Crystal	Symmetry	System	Functional	Remark	Result
am-Ga2O3	-	O atom (bonded to 3 Ga; 3.61 Å from the defect) at interstitial H (charge +1; as a hydroxyl; nearest metals Ga at 2.5 Å, Ga at 2.5 Å, Ga at 2.7 Å, Ga at 2.9 Å and Ga at 3.1 Å)	DFT (r2SCAN)	not checked against measurements; a learned potential made the glass; without the cell's charged background, about 0.2 eV higher per unit of positive charge; with the core hole its sign may differ	O 1s binding energy shift in the initial-state approximation, relative to the O mean in the pristine film 0.38 eV; change in the atom's initial-state O 1s binding energy on introducing the defect 0.01 eV
TiSi2	#63	Ag diffusion by exchange with a vacancy, Ti-site substitution plus Ti vacancy, a < c < b cell convention	RPBE on r2SCAN geometries	the same calculation in r2SCAN missed its lab check; an upper bound	activation energy for diffusion with a frozen-in vacancy concentration 3.74 eV
luzonite Ga0.75Al0.25As	-	point defect Ge_Ga, ordered alloy, chemical potentials referenced to the elemental phases	r2SCAN with HSE06 band edges	not checked against measurements	formation energy ΔEf with the Fermi level at the center of the bandgap 1.19 eV; favoured charge state with the Fermi energy at the middle of the band gap 1 e
CH2OH* → CHOH* + H* on Rh(100)	-	-	harmonic transition-state theory on optB88-vdW//rev-vdW-DF2	the same calculation in rev-vdW-DF2 missed its lab check on barriers	log10 kf(200 °C) in s⁻¹ 11.0; log10 kf(300 °C) in s⁻¹ 11.4; log10 kf(400 °C) in s⁻¹ 11.7; log10 of the reverse rate constant in s⁻¹ at 300 °C, per site at unit coverages 7.2
bare (111)-oriented aluminum surface	-	surface Al atom (bonded to 9 Al, and to Cu of the adsorbate; 0.1 Å below the adsorbate-free surface's top heavy atom; one of 3 alike) beside the adsorbed product of the step Cu(acac)2 → Cu(acac)* + acac*, surface concentration Γ = 0.91 nm⁻²	r2SCAN+rVV10	the product may have lower forms	minimum Al–Al bond length 2.73 Å; d_max(Al–Al) 3.00 Å; d(Al–Cu_ads) 2.40 Å
non-crystalline In-Ga oxide of metal composition In:Ga = 1:1	-	In atom (bonded to 6 O; to 5 O without the defect; 2.86 Å from the defect) at interstitial H (charge -1; as a hydroxyl; nearest metals Ga at 2.3 Å, Ga at 2.5 Å, In at 2.6 Å, Ga at 2.6 Å and In at 2.9 Å)	LAK on r2SCAN geometries	such values missed their lab check, which had only other elements; a learned potential made the glass; metals trap two of the electrons, and in HSE06 such forms are almost never as stable as charge +1; includes a lasting rearrangement of the glass; the sign means little, as η is near 1	¹¹⁵In quadrupolar coupling constant C_Q 176 MHz
gas-phase dissociative ionization e⁻ + HfCl2(NEtMe) → HfCl2 + NEtMe⁺ (rearranged) + 2 e⁻	-	-	CCSD(T)//ωB97X-D3(BJ)	not checked against measurements; spin-contaminated	thermochemical threshold at 0 K 9.30 eV
NiSi	#62	random substitution of nickel by rhodium, Ni-site fraction 6%, overall site fraction 3.1/100	r2SCAN on PBEsol geometries	-	DOS at EF 0.25 states/(eV atom)
BAs:Te (F-43m, [Te] = 1.1×10²¹ cm⁻³, 3.12% of the As sublattice)	-	periodically repeated neutral dopants, lattice constants fixed at the undoped r2SCAN values, no SOC	LAK on r2SCAN geometries	not checked against measurements	folding-corrected band slope dE/dk at the Fermi surface relative to the undoped band's 0.98; spectral weight of the band crossing EF after unfolding 95 %; contribution of tellurium orbitals to the band on the Fermi surface (FS) 8.2 %; wavefunction weight of the undoped band on the replaced atom at kF 1.8 %
single interstitial Pd atom in a-Ni50Zr50	-	largest-void insertion with ionic relaxation, mean of the per-site values	DFT (r2SCAN)	a learned potential made the glass	q_Bader(Pd) at the energy minimum -1.28 e; QTAIM atomic volume of Pd at the equilibrium position 20.9 Å^3; on-site magnetic moment of palladium in its relaxed configuration 0 μ_B; dNN of Pd at its relaxed site 2.54 Å
rhombohedral LaAlO3	-	Ca_La–Ca_La pair, ground-state structure at each charge state q	hybrid DFT (HSE06)	rough, as the host's stress is far from linear; one charge would lose its carrier to a band; not checked against measurements	pressure dependence of the (+1/0) level above EV, d(ET − EV)/dP 18 meV/GPa; pressure derivative of the (+1/0) level depth below the conduction-band minimum -27 meV/GPa
3C-SiC	#216	point defect C_i, spin state with total moment 1 μB for defect charge +1 and 2 μB for defect charge 0	hybrid DFT (HSE06)	the spin is unsure	trap level Et − Ev (+1/0) 1.74 eV; trap depth Ec − Et (+1/0) 0.49 eV